| crystal | system | method | remark | E_B(Ga 2p3/2) (adsorbate-free surface E_vac = 0, calibrated to one experimental line) [eV] |
|---|---|---|---|---|
| bare β-Ga2O3 (010) surface | surface Ga atom (bonded to H and 3 O; 0.2 Å below the adsorbate-free surface's top heavy atom) beside reacted B2H6 (split into B2H5 (on O) and H (on Ga)), 0.73 nm⁻² coverage | HSE06 ΔSCF on r2SCAN+rVV10 geometries | its lab check passed, but had no case like this; the surface is metastable, as it has a lower form; its calibration, in a metal, may not carry over; other products may be lower | 1122.72 |
| bare GaN (10-10) substrate | surface Ga atom (bonded to 3 N, and to Cl of the adsorbate; level with the adsorbate-free surface's top heavy atom; one of 2 alike) beside intact adsorbed AlCl3, 1.01 nm⁻² coverage | r2SCAN ΔSCF on r2SCAN+rVV10 geometries | its lab check passed, but had no case like this; its calibration, in a metal, may not carry over; at best metastable, as a reacted form is lower | 1121.87 |